DFT results

crystal  symmetry  functional  result
AgCrP2Se6  C2, No. 5  r2SCAN+rVV10  vibrational contribution to the free energy at 200 K 8 meV atom⁻¹
ZnSiP  Cm, No. 8  r2SCAN+rVV10  vibrational contribution to the free energy at 298 K 6 meV atom⁻¹
Ag5AuF8 (silver gold fluoride)  I-4, No. 82  DFT-r2SCAN  vibrational contribution to the free energy at 200 K 2 meV atom⁻¹
ordered Mg0.4Cd0.2Zn0.4S  I-4m2, No. 119  DFT-r2SCAN  vibrational contribution to the free energy at 298 K -4 meV atom⁻¹
TeS  P212121, No. 19  r2SCAN+rVV10  vibrational contribution to the free energy at 200 K -7 meV atom⁻¹
K2TeCl6  P21/c  r2SCAN+rVV10  vibrational contribution to the free energy at 200 K -9 meV atom⁻¹
ZnMnTeSe  R3m  r2SCAN+rVV10  vibrational contribution to the free energy at 200 K -5 meV atom⁻¹
O-form phosphoric anhydride  -  DFT-r2SCAN  vibrational contribution to the free energy at 298 K 85 meV atom⁻¹